First-principles data

formula & symmetry & case & theory & remark & result \\
\hline
NdBi$_2$O$_4$Br & P4/mmm & Br vacancy & r²SCAN with HSE06 band edges & 4f levels left out & transition level above valence band (+1/0) 2.13 eV; transition level below conduction band (+1/0) 0.01 eV \\
3R-AgAlO$_2$ & - & Sr-for-Ag substitution, chemical potentials set by the host's decomposition products & r²SCAN with HSE06 band edges & - & formation energy with Fermi level at valence band top (charge +1) 2.17 eV; formation energy with Fermi level at valence band top (charge 0) 4.91 eV \\
AgZn$_3$GaS$_5$ & P1 & S vacancy, Wyckoff 1a (0.1, 0.13, 0.4), at the chemical potential limit that most favors the defect & r²SCAN with HSE06 band edges & further charges may be stable & formation energy with Fermi level in mid gap 2.12 eV \\
Ti2Pd2InBi & I-42d & (101) surface, ending in half a plane of Pd over TiBi, Pd and TiIn, from the bulk band edges & r2SCAN & - & ionization potential 4.24 eV \\
Ag$_3$AsO$_4$ & P$\bar{4}$3n & neutral O vacancy, O-rich chemical potentials & r2SCAN & - & formation energy 1.76 eV \\
chalcopyrite AgInS$_2$ & I$\bar{4}$2d & hole trapped by its own lattice distortion & r2SCAN & no self-trapped carrier was found & trapping energy 0.00 eV \\
ordered Zr$_{0.75}$Ti$_{0.25}$O$_2$ & I$\bar{4}$2m & Ti on the Zr site, 4d site at (0, 0.5, 0.25) & HSE06 & - & transition level above valence band (+3/+2) 0.82 eV; transition level below conduction band (+3/+2) 4.31 eV; transition level above valence band (+2/0) 1.03 eV; transition level below conduction band (+2/0) 4.10 eV; transition level above valence band (0/-1) 3.98 eV; transition level below conduction band (0/-1) 1.15 eV \\
quartz (SiO$_2$) & P3$_2$21 & Na at an interstitial site complexed with a S-for-O substitution & r2SCAN & - & transition level above valence band (0/-1) 4.72 eV \\